We ran DFT-PBEsol on Al2Ge2O7 (space group P43212) (remark: doubtful) and found that its hole mass (harmonic mean over directions) is 1.833 m_e.
When Ti4NO (space group I41md) is calculated with optB86b-vdW (remark: doubtful: it includes the strain energy of another functional's geometry), the energy of formation is -1.71 eV/atom.
We ran HISS+SOC on V3Nb2Al (space group P4/mmm) and found that its volume is 15.1 Å³/atom.
When NaLaTl2I6 (space group R3) is calculated with hybrid DFT (HSE06), the volume is 46.6 Å³/atom.